When γ-InSe in R3m is calculated with HSE06, the calculated Eg (direct) is 1.15 eV and the calculated band gap including spin-orbit coupling is 1.12 eV. In experiments on it, the smallest direct gap is 1.35 eV (rhombohedral) and the band gap is 1.25 eV (γ, single crystal, 298 K, PL peak energy, exfoliated multilayer flake about 20 nm thick, photoluminescence).
When In₂Sn₂O₅ in P2/c is calculated with r²SCAN+rVV10, the calculated Eg (direct) is 2.23 eV.